Computed values

ZnIn8Sn2 in C2/m, no. 12 was studied in r2SCAN, where its unscreened free-carrier plasma energy ħω_p equals 8.04 eV, its unscreened plasma energy (minimum over polarisation directions) equals 7.48 eV, its position of the lowest plasmon resonance equals 11.49 eV, its plasmonic quality factor −ε_1/ε_2 at 633 nm equals 1.9, its α_s (opaque sample) equals 12 % and its visible transmittance T_vis at a film thickness of 10 nm equals 13 %.
Within r2SCAN, Mg16ZnAl12 in I-43m, no. 217 is found to have a density of states at the Fermi energy of 0.29 per eV per atom.
Ba2LaAu in P4mm, no. 99 was studied in r2SCAN, where its unscreened free-carrier plasma energy ħω_p equals 2.21 eV, its unscreened plasma energy (minimum over polarisation directions) equals 1.43 eV, its position of the lowest plasmon resonance equals 8.32 eV, its plasmonic quality factor −ε_1/ε_2 at 633 nm equals 0.40, its α_s (opaque sample) equals 44 % and its visible transmittance T_vis at a film thickness of 10 nm equals 41 %.
Within r2SCAN, ScIr4Sn6 in I-42m is found to have a Fermi-level DOS projected onto Sc 3d orbitals (per eV per Sc atom) of 0.68, a Fermi-level DOS projected onto Ir 5d orbitals (per eV per Ir atom) of 0.25, a Fermi-level DOS projected onto Sn 5s orbitals (per eV per Sn atom) of 0.025 and a Fermi-level DOS projected onto Sn 5p orbitals (per eV per Sn atom) of 0.19.
Within r2SCAN, TiZnSn in Amm2 is found to have a wavelength of the reflectance dip of 420 nm and a reflectivity at the dip wavelength of 45 %.
Within r2SCAN+rVV10, BaCaAsCl in R3m, no. 160 is found to have a minimum Ca–As interatomic distance of 2.93 Å, a minimum Ba–As interatomic distance of 3.17 Å and a minimum Ca–Cl interatomic distance of 3.19 Å.
Within r2SCAN+rVV10, In2Sn3F8 in C2/c, no. 15 is found to have an E_above_hull of 110 meV atom⁻¹, a cohesive energy of the solid of 3.96 eV/atom, a D_calc of 4.30 g/cm3 and an energy of formation including the spin-orbit interaction of -2.193 eV/atom.
Y3VPd12 in P4/mmm, no. 123 was studied in r2SCAN, where its ⟨q_Bader⟩(Y) equals 1.73 e, its ⟨q_Bader⟩(V) equals 1.28 e and its ⟨q_Bader⟩(Pd) equals -0.54 e.